{"compound": "removal of the CF₃C(O)CC(CF₃)O ligand from adsorbed Rh(CF₃C(O)CC(CF₃)O) on Rh(100) to form Rh* + CF₃C(O)CC(CF₃)O*", "method": "harmonic transition-state theory on optB88-vdW//rev-vdW-DF2", "remark": "the same calculation in rev-vdW-DF2 missed its lab check on barriers; a bond is so stretched that an adsorbate may be little more than its pieces; a ligand is bound by another atom than usual", "log10 of the forward rate constant in s⁻¹ at 200 °C": 5.4, "log10 of the forward rate constant in s⁻¹ at 300 °C": 6.7, "log10 of the forward rate constant in s⁻¹ at 400 °C": 7.6}